DFT results

r2SCAN predicts that B_i migration along the (113) twin boundary of C54-phase TiSi2 (with a the shortest axis and c the longest) (remark: not checked against measurements) has a segregation energy from the same defect in bulk TiSi2 (negative if bound) of -0.74 eV.